Calculated properties

Within DFT-r2SCAN, PdNi5B6 [Cm] is found to have an average Pd-site bond length (4 nearest neighbors) of 2.143 Å.